formula	symmetry	functional	remark	result
intermetallic Rb₃ScBi₂	#72	r2SCAN+rVV10	-	heat of formation -0.64 eV atom⁻¹
Gd₂MoO₃(SeO₃)₃	#2	r2SCAN	-	CBM effective mass 9.90 mₑ
intermetallic Y₈IrIn₃	#186	r2SCAN	-	number of electrons in occupied 5p states per In atom 2.7; indium 5p band centre (filled states only, Fermi level at zero) -1.76 eV
intermetallic RhCu₃Al₄	#123	r2SCAN	-	ħω_p (intraband, unscreened) 5.72 eV; minimum unscreened ħω_p over polarizations 4.99 eV; energy of the lowest plasmon mode 18.03 eV; plasmonic figure of merit −ε′/ε″ at 633 nm 0.44; solar absorptance of an opaque sample 32 %; visible light transmittance of a 10 nm film 19 %
intermetallic YAgGa₂Al	#119	r2SCAN	-	mean net atomic charge of Y from Bader analysis 1.66 e; mean net atomic charge of Ag from Bader analysis -0.76 e; mean net atomic charge of Ga from Bader analysis -1.08 e; mean net atomic charge of Al from Bader analysis 1.26 e
zirconium aluminum tin antimonide Zr₁₀AlSnSb₄	#97	r2SCAN	metallic, and in good metals electrons carry most of the heat	B/G ratio 2.01; speed of longitudinal sound waves 5.16 km/s; transverse speed of sound 2.82 km/s; average elastic wave velocity vm 3.15 km/s; Debye temperature TD 335 K; minimum lattice contribution to the thermal conductivity 0.77 W/m·K
bismuth rhodium oxide Bi₅Rh₂O₁₂	#12	r2SCAN	-	volume per atom 14.1 A^3/atom
intermetallic Sc₂Pd₄Sn₃	#164	r2SCAN	-	D(EF) with spin-orbit interaction 0.44 per eV per atom
nickel manganese chloride Ni₂MnCl₆	#12	r2SCAN+U+rVV10	-	Bader volume averaged over Ni sites 10.1 Å³; Bader volume averaged over Mn sites 10.9 Å³; Bader volume averaged over Cl sites 26.2 Å³
Tl3PbU3Se8	R-3m	HSE06	-	calculated energy gap 0.74 eV
Li₂CeNdO₂Te₂	#99	r2SCAN	-	CBM effective mass 4.80 mₑ
GaPSe4	I-4	r2SCAN+rVV10	-	closest P–Se contact distance 2.22 Å; closest Ga–Se contact distance 2.42 Å
Rh2NbGe	I4/mmm	r2SCAN	-	11 component of the elastic stiffness tensor in Voigt notation 280 GPa; 12 component of the elastic stiffness tensor in Voigt notation 239 GPa; 13 component of the elastic stiffness tensor in Voigt notation 176 GPa; 33 component of the elastic stiffness tensor in Voigt notation 356 GPa; 44 component of the elastic stiffness tensor in Voigt notation 69.7 GPa; 66 component of the elastic stiffness tensor in Voigt notation 110 GPa
Na2SiO3	Cmc21	GW (G0W0@r2SCAN)	-	calculated energy gap 7.58 eV
intermetallic Sc₄Ni₃	#12	r2SCAN	-	volume per atom 18.3 A^3/atom
bismuth iron oxide Bi₂₅FeO₄₀	#195	r2SCAN+U	-	valence band effective density of states Nv at 300 K 3.3e+20 cm⁻³; ΔE to next VB (same spin) 0.00 eV; energy spacing ΔE between the α- and β-spin valence-band tops 0.07 eV